Task: estimate the DFT-r2SCAN result for Ga3 La2 Si1 Zn4 in P-4m2.
Answer: Pugh ratio (K/G) 2.39